Calculated properties

Compound; Space group; Method; Result
Sr2YUO6; P2_1/c; r²SCAN+U; average electron effective mass 2.20 m_e
6H-perovskite Ba3ZnSb2O9; -; r²SCAN; splitting of the top two valence bands 0.00 eV
Rb3ScSb2; Ibam; r²SCAN+rVV10; formation enthalpy -0.76 eV atom⁻¹
YPt2Zn5; Immm; r²SCAN; "CIELAB lightness 86; a* 3; CIELAB b* (+ yellow, − blue) 6; chroma (C*ab) 7"
Zr4NiN2; Cmcm; r²SCAN; "CIELAB lightness 74; a* 2; CIELAB b* (+ yellow, − blue) 1; chroma (C*ab) 3"
PdPt10In6; C2/m; r²SCAN; density of states at the Fermi level with spin-orbit coupling 0.32 per eV per atom
Na2CaCeSe4; P2/m; r²SCAN+rVV10 shifted to the HSE06 gap; "computed absorption threshold measured from the band-gap energy 0.40 eV; direct optical absorption onset E_onset at 10 μm⁻¹ 2.58 eV; coefficient of direct absorption for 589 nm light 0.51 per μm; η_max of an ideal 0.5 μm thick solar cell (direct transitions only) 16.1 %"
MgV2Pt9; P4/mmm; r²SCAN; "rigidity modulus 106 GPa; modulus of elasticity 278 GPa; Poisson's ratio σ 0.31; theoretical density 17.5 g/cc; bulk modulus (K) 238 GPa; elastic anisotropy (universal index) 0.20"
C30H26N4S4; P-1; r²SCAN+rVV10 shifted to the HSE06 gap; "direct optical absorption onset E_onset at 1 μm⁻¹ 4.03 eV; computed absorption threshold measured from the band-gap energy 0.10 eV; direct optical absorption onset E_onset at 10 μm⁻¹ 4.10 eV; coefficient of direct absorption for 589 nm light 0.00 per μm; η_max of an ideal 0.5 μm thick solar cell (direct transitions only) 0.0 %"
Sr2Si (distrontium silicide); P6_3/mmc; r²SCAN; "interband part of Im ε(ω) at a photon energy of 0.5 eV 2.4; interband part of Im ε(ω) at a photon energy of 0.75 eV 2.6; interband part of Im ε(ω) at a photon energy of 1 eV 7.2; interband part of Im ε(ω) at a photon energy of 1.25 eV 11; interband part of Im ε(ω) at a photon energy of 1.5 eV 13; interband part of Im ε(ω) at a photon energy of 2 eV 18"
La3Ag2; I4/mmm; r²SCAN; "mean net atomic charge of La from Bader analysis 0.93 e; mean net atomic charge of Ag from Bader analysis -1.39 e"
Eu6NpO12; R-3; r²SCAN; "formation energy relative to the convex hull 0.0 meV/atom; E_coh per atom 5.95 eV atom⁻¹; theoretical density 7.92 g/cc; ΔEf with SOC -3.273 eV atom⁻¹"
Rb3Nd2AcS6; C2/m; r²SCAN+rVV10; average volume per atom 30.2 A^3/atom
CaZn6Ge2; P4/mmm; r²SCAN; maximum ρλ over the transport axes 16.0 ×10⁻¹⁶ Ω m²
Ti2Bi; I4/mmm; r²SCAN; "Ti 3d orbital occupancy per atom 3.0; occupied Ti 3d band center relative to the Fermi level -1.47 eV; Bi 6s orbital occupancy per atom 1.6; occupied Bi 6s band center relative to the Fermi level -11.98 eV; Bi 6p orbital occupancy per atom 3.7; occupied Bi 6p band center relative to the Fermi level -3.87 eV"
Cm4NiRh3; Pmm2; r²SCAN; "per-atom curium 6d orbital population (occupied states) 2.1; centre of gravity of the filled curium 6d states with respect to the Fermi energy -2.41 eV; per-atom curium 5f orbital population (occupied states) 7.1; centre of gravity of the filled curium 5f states with respect to the Fermi energy -3.25 eV; Ni 3d orbital occupancy per atom 8.9; occupied Ni 3d band center relative to the Fermi level -1.68 eV"
Y6Sb2TeSe3; C2/m; r²SCAN+rVV10; "Y 4d orbital occupancy per atom 2.1; Sb 5s orbital occupancy per atom 1.5; occupied Sb 5s band center relative to the Fermi level -9.98 eV; Sb 5p orbital occupancy per atom 3.9; occupied Sb 5p band center relative to the Fermi level -3.00 eV; Te 5s orbital occupancy per atom 1.6"
YAcNpO6; P-31c; r²SCAN; "formation energy relative to the convex hull 0.0 meV/atom; E_coh per atom 6.74 eV atom⁻¹; theoretical density 7.21 g/cc; ΔEf with SOC -3.543 eV atom⁻¹"
Cs2Li2US4; C2/m; r²SCAN+rVV10; "absolute value of eQV_zz/h at the lithium nucleus 0.053 MHz; highest ν_NQR(Li) 0.030 MHz"
ZrAgGaAl; Pmmm; r²SCAN; "mean Bader atomic volume of zirconium 15.2 Å³; mean Bader atomic volume of silver 20.8 Å³; mean Bader atomic volume of gallium 18.9 Å³; mean Bader atomic volume of aluminum 15.2 Å³"
Ba3NiOs2O9; P-3m1; r²SCAN+U; average volume per atom 13.1 A^3/atom
Fr2PdPo2; Immm; HSE06; computed electronic band gap 0.80 eV
ZrRuGa5; P4/mmm; r²SCAN; "mean Bader atomic volume of zirconium 14.9 Å³; mean Bader atomic volume of ruthenium 18.9 Å³; mean Bader atomic volume of gallium 16.9 Å³"
MnScWO6; P42nm; r²SCAN+U; theoretical density 6.20 g/cc
Sc3Np(BO3)4; R3; r²SCAN+U; formation enthalpy -3.32 eV atom⁻¹
Rb3K2AgBr6; C2/m; HSE06; "computed lowest direct bandgap 4.40 eV; computed fundamental gap including spin–orbit effects 4.33 eV"
KAgH2; I-42d; r²SCAN; "mean net atomic charge of K from Bader analysis 0.79 e; mean net atomic charge of Ag from Bader analysis 0.03 e; mean net atomic charge of H from Bader analysis -0.41 e"
thorianite (thorium dioxide); -; r²SCAN; "m*_DOS (electrons) 13 m_e; effective density of states for electrons at T = 300 K 1.1e+21 cm⁻³; energy separation between the two lowest conduction bands 1.13 eV; mh* 1.3 m_e; valence-band density-of-states effective mass 7.0 m_e; effective density of states at the valence band edge at 300 K 4.6e+20 cm⁻³"
Ta2Ru3; I4/mmm; r²SCAN; "rigidity modulus 90.8 GPa; modulus of elasticity 243 GPa; Poisson's ratio σ 0.34; theoretical density 14.1 g/cc; bulk modulus (K) 251 GPa; elastic anisotropy (universal index) 0.42"
HfTe2S6; C2/m; r²SCAN+rVV10; "mean net atomic charge of Hf from Bader analysis 2.23 e; mean net atomic charge of Te from Bader analysis 1.28 e; mean net atomic charge of S from Bader analysis -0.80 e"
NaScP2O7 (sodium scandium diphosphate); P2_1/c; r²SCAN; "principal component of the electric field gradient at the sodium site -0.32 ×10²¹ V/m²; EFG asymmetry parameter η at the Na site 0.34; absolute value of eQV_zz/h at the sodium nucleus 0.799 MHz; highest ν_NQR(Na) 0.407 MHz; principal component of the electric field gradient at the scandium site -1.02 ×10²¹ V/m²; EFG asymmetry parameter η at the Sc site 0.38"
Ta3Nb2W; Imma; r²SCAN; "hyperbolic bandwidth 0.00 eV; average interband ε₂ between 800 and 2500 nm 18"